Calculated properties

Compound	Case	Theory	Remark	Result
N on O's site near the interface of amorphous Al2O3 on amorphous InGaZn4O7	0.3 Å into the amorphous Al2O3 from interface 1, at a site bonded to 1 Al + 1 Ga + 2 Zn, Fermi level at the VBM of amorphous InGaZn4O7, against N2 molecules and O2 molecules	HSE06	one site in one model; includes a wider rearrangement of the stack; not converged with the cell's size; not checked against measurements	defect formation energy E_f for q = +4 0.08 eV; defect formation energy E_f for q = +3 1.61 eV; defect formation energy E_f for q = +2 2.27 eV
CH2CHCH adsorbed on the Ir (100) facet	-	rev-vdW-DF2	this method missed its lab check	ΔEf [CH4(g)/H2(g) reference] 1.51 eV
oxygen vacancy near the Al2O3/Ge(001) interface	0.4 Å into the amorphous Al2O3 from interface 1, the upper (001) face of Ge against Al2O3, at a site bonded to 1 Al + 2 Ge, Fermi level at the VBM of Ge, against O2 molecules	r2SCAN	one site in one model; includes a wider rearrangement of the stack; the carrier is trapped on other atoms nearby; its rebonding leaves an atom further out short of a bond; not checked against measurements	defect formation energy E_f for q = -1 4.07 eV; defect formation energy E_f for q = -2 4.47 eV
NH2 adsorbed on N(CH3)2-precovered Mo(321) with 3.6 N(CH3)2 per nm²	slab cell with a surface area of 1.11 nm²	r2SCAN+rVV10//rev-vdW-DF2	the same calculation in rev-vdW-DF2 missed its lab check on clean surfaces	ΔEf [NH3(g)/H2(g) reference] -1.39 eV; adsorption energy relative to that on the clean surface (positive = destabilized) 0.47 eV
Si on Al's site near the interface of Al2O3 on Si(001)	7.1 Å into the amorphous Al2O3 from interface 2, the lower (001) face of Si against Al2O3, at a site bonded to 5 O, Fermi level at the VBM of Si, against Si and fcc Al	HISS	one site in one model; includes a wider rearrangement of the stack; not converged with the cell's size; a hybrid's energy for a metal is a doubtful reference; not checked against measurements	defect formation energy E_f for q = +1 0.60 eV
Si_Al near the a-Al2O3/a-InGa3Zn2O8 interface	0.3 Å into the amorphous InGa3Zn2O8 from interface 1, at a site bonded to 5 O, Fermi level at the VBM of amorphous InGa3Zn2O8, against Si and fcc Al	r2SCAN	one site in one model; not checked against measurements	defect formation energy E_f for q = +1 -1.46 eV
Cu(P(CH3)3) adsorbed on Al/Cu-terminated θ-CuAl2(101)	-	r2SCAN+rVV10//rev-vdW-DF2	the same calculation in rev-vdW-DF2 missed its lab check	formation energy taking Cu(s), CH4(g), PH3(g) and H2(g) as the reference states -0.26 eV
SiH3SiH2 adsorbed on Rh(211) precovered with 1.7 hfac per nm²	1.78 nm² cell, hfac: hexafluoroacetylacetonate	r2SCAN+rVV10//rev-vdW-DF2	the same calculation in rev-vdW-DF2 missed its lab check on clean surfaces; the layer rearranges into a higher form than its reference, and a lower one may exist; an adsorbate has partly split; an adsorbed state may be short-lived; the layer has a lower arrangement that the search missed; the search may have missed a lower arrangement of the layer; the slab's lower magnetic state isn't used	ΔEf [SiH4(g)/H2(g) reference] -3.20 eV